Computed values

CH3CH_ads → CH2CH_ads + H_ads on aluminum-terminated RuAl(100) was studied in rev-vdW-DF2 (remark: this method missed its lab check), where its activation barrier from the adsorbed reactant equals 0.88 eV. N2O* → NO* + N* on EtCp-precovered Ru(0001) (1.9 EtCp/nm²) (surface cell area 1.59 nm²) was studied in RPBE//rev-vdW-DF2, where its activation barrier from the adsorbed reactant equals 0.13 eV, its reverse activation barrier from the separately adsorbed products equals 2.74 eV and its energy of the transition state relative to the gas-phase reactant equals 0.04 eV. the reaction Al(C2H5)3Cl* → Al(C2H5)3* + Cl* on Al/Ni-terminated NiAl(110) was studied in r2SCAN+rVV10//rev-vdW-DF2 (remark: the same calculation in rev-vdW-DF2 missed its lab check; only an estimate, as no saddle converged), where its activation barrier from the adsorbed reactant equals 0.43 eV. Within RPBE//rev-vdW-DF2, the elementary step MoO2(NH)* → MoO2N* + H* on β-Mo2N(001) (Mo/N termination) is found to have an activation barrier from the adsorbed reactant of 1.28 eV. Within RPBE//rev-vdW-DF2, *RhF4 → *RhF3 + *F over Rh(111) is found to have an activation barrier from the adsorbed reactant of 0.45 eV. the reaction BH2N(CH3)2* → BHN(CH3)2* + H* on Mo(110) was studied in rev-vdW-DF2 (remark: this method missed its lab check), where its activation barrier from the adsorbed reactant equals 0.50 eV and its energy of the transition state relative to the gas-phase reactant equals -2.00 eV. the reaction SiHN(C(CH3)(NCH(CH3)2))(CH(CH3)2)* → SiN(C(CH3)(NCH(CH3)2))(CH(CH3)2)* + H* on Co(0001) was studied in RPBE//rev-vdW-DF2, where its activation barrier from the adsorbed reactant equals 1.58 eV. SiH2(ads) → SiH(ads) + H(ads) on Ni-terminated δ-Ni2Si(100) (axes b < a < c) was studied in rev-vdW-DF2 (remark: this method missed its lab check; the surface itself rearranges), where its activation barrier from the adsorbed reactant equals 0.34 eV.